Simulation summary

Ni4GeSi3 in R3, +2.4% uniaxial strain along [1-100], other dimensions held by LDA → mean distance to the nearest neighbour 2.358 Å, shortest distance from Si to its first shell of neighbours 2.334 Å, longest distance from Si to its first shell of neighbours 2.834 Å
cubic Ba₂TiSnO₆ in Fm3̄m, cubic, +1.2% biaxial strain in the (001) plane by rigid-ion Morse (force field) → lowest optical phonon at the zone centre (negative if imaginary) 121.7 cm⁻¹